DFT results

Ca₅O₆Zn in C2/m, Ni substitutional on Zn (Ni_Zn) by r2SCAN with HSE06 band edges → (2+/1+) double donor level above the valence band 1.11 eV, (2+/1+) double donor level below the conduction band 4.03 eV, (1+/0) donor level above the valence band 1.21 eV, (1+/0) donor level below the conduction band 3.93 eV, (0/1-) acceptor level above the valence band 4.25 eV, (0/1-) acceptor level below the conduction band 0.89 eV
beta-Ga₂O₃ in C2/m, Fe–Al defect pair (Fe_Ga–Al_Ga) by HSE06 hybrid DFT → μ_spin(q = 0) 5 μB, μ_spin(q = -1) 4 μB